Computed values

When monoclinic Tl₃TeBr (space group C2/m) (+3% biaxial strain parallel to (100)) is calculated with DFT-HSE06, the volume is 39 Å³ per atom.